Crystal & Symmetry & Functional & Remark & Mixing energy relative to ScSb and ScBi in the Fm$\bar{3}$m structure [meV/atom] \\
\hline
Bi$_3$Sc$_4$Sb & #221 & LAK & doubtful: it includes the strain energy of another functional's geometry & 4.186 \\